Crystal & Space group & Case & Functional & Tensile surface stress averaged over directions [N/m] \\
\hline
YFe2O4 & R-3m & (10-110) surface, ending in O over Fe (out of FeO), O, O (out of FeO), Y, FeO and O & r²SCAN & 1.3 \\